Simulation summary

Ti$_{3}$W in Fm$\bar{3}$m, neutral Ti vacancy, site 8c at 0.25 0.25 0.25, Ti-rich; r²SCAN; E$_{f}$: 0.89 eV
LuNb6Cl18 in R-3, neutral Lu vacancy, Lu-rich; r²SCAN+rVV10; E$_{f}$: 8.07 eV
luzonite-type Ga$_{3}$InP$_{4}$, neutral In vacancy, In-rich; r²SCAN; E$_{f}$: 4.43 eV
Ga$_{3}$InN$_{4}$ in Cm, neutral Ga vacancy, site 2a at 0.25 0 0.58, Ga-rich; r²SCAN; E$_{f}$: 6.53 eV
YRu2 in P63/mmc, neutral Y vacancy, Y-rich; r²SCAN; E$_{f}$: 3.46 eV
InSb$_{2}$Te$_{4}$ in R$\bar{3}$m, neutral Sb vacancy, Sb-rich; r²SCAN+rVV10; E$_{f}$: 0.15 eV
BiInO$_{2}$ in P6$_{3}$/mmc, neutral O vacancy, O-rich; r²SCAN; E$_{f}$: 3.79 eV
AlLa$_{3}$NiS$_{7}$ in P6$_{3}$, neutral Al vacancy, Al-rich; r²SCAN; E$_{f}$: 6.12 eV
NdHO in P4/nmm, neutral Nd vacancy, site 4e at 0 0 0.5, Nd-rich; r²SCAN; E$_{f}$: 7.36 eV
P$_{4}$Pd$_{2}$Sr in Fddd, neutral P vacancy, P-rich; r²SCAN; E$_{f}$: 1.62 eV
B$_{2}$FeMo$_{2}$ in P4/mbm, neutral B vacancy, B-rich; r²SCAN; E$_{f}$: 1.69 eV
GaMoO$_{6}$Sr$_{2}$ in P2$_{1}$/c, neutral Sr vacancy, Sr-rich; r²SCAN+U; E$_{f}$: 5.64 eV
CoGa$_{2}$Hf$_{6}$ in P$\bar{6}$2m, neutral Hf vacancy, site 3g at 0.75 0 0.5, Hf-rich; r²SCAN; E$_{f}$: 3.08 eV
CuGaSeTe in Cc, neutral Se vacancy, Se-rich; r²SCAN+rVV10; E$_{f}$: 2.93 eV
SnWO4 in Pnna, neutral O vacancy, site 8e at 0.1 0.1 0.9, O-rich; r²SCAN; E$_{f}$: 4.39 eV
PdScZn in Cmcm, neutral Zn vacancy, Zn-rich; r²SCAN; E$_{f}$: 1.55 eV
C$_{3}$Cr$_{2}$Y$_{2}$ in C2/m, neutral C vacancy, site 2a at 0 0 0, C-rich; r²SCAN; E$_{f}$: 1.66 eV
tetragonal perovskite CrO$_{3}$Sr, neutral Sr vacancy, Sr-rich; r²SCAN+U (remark: Another defect let the crystal relax to a form that is 9 meV per atom lower, so the crystal may be unstable, though in a metal so small a gain may come from the sampling of k-points); E$_{f}$: 8.30 eV
Co$_{2}$O$_{7}$V$_{2}$ in P2$_{1}$/c, neutral O vacancy, site 4e at 0.32 0.63 0.65, O-rich; r²SCAN+U; E$_{f}$: 3.69 eV
AlGeLa in I4$_{1}$md, neutral Al vacancy, Al-rich; r²SCAN; E$_{f}$: 0.54 eV
Au$_{4}$Cr in I4/m, neutral Cr vacancy, Cr-rich; r²SCAN; E$_{f}$: 0.84 eV
Cl$_{5}$O$_{6}$Si$_{2}$Sm$_{3}$ in C2/m, neutral Si vacancy, Si-rich; r²SCAN; E$_{f}$: 12.99 eV
Mn$_{3}$Pd$_{5}$ in Cmmm, neutral Pd vacancy, site 2b at 0.5 0 0, Pd-rich; r²SCAN; E$_{f}$: 1.61 eV
SSeZn$_{2}$ in P$\bar{4}$m2, neutral S vacancy, S-rich; r²SCAN; E$_{f}$: 4.08 eV
Al$_{9}$BaNi$_{2}$ in P6/mmm, neutral Ba vacancy, Ba-rich; r²SCAN; E$_{f}$: 2.02 eV
As$_{3}$Ba$_{2}$Mo$_{3}$ in P$\bar{6}$m2, neutral Mo vacancy, site 3k at 0.58 0.42 0.5, Mo-rich; r²SCAN; E$_{f}$: 2.68 eV
Cu$_{5}$O$_{13}$Sc$_{5}$ in P1, neutral O vacancy, site 1a at 0.9 0.05 0.8, O-rich; r²SCAN; E$_{f}$: 1.34 eV
brannerite-type O$_{6}$V$_{2}$Zn in C2/m, neutral vanadium vacancy, V-rich; r²SCAN; E$_{f}$: 11.56 eV
BaLa$_{2}$S$_{5}$Zn in I4/mcm, neutral Ba vacancy, Ba-rich; r²SCAN; E$_{f}$: 7.48 eV
β-K2SO4-type Ba$_{2}$O$_{4}$Si, neutral Ba vacancy, site 4c at 0.34 0.25 0.92, Ba-rich; r²SCAN; E$_{f}$: 9.28 eV
GeAs2Te4 in R-3m, neutral Ge vacancy, Ge-rich; r²SCAN+rVV10; E$_{f}$: 0.01 eV
Cu$_{5}$S$_{7}$Si$_{2}$ in Cc, neutral S vacancy, site 4a at 0.04 0.33 0.8, S-rich; r²SCAN; E$_{f}$: 2.40 eV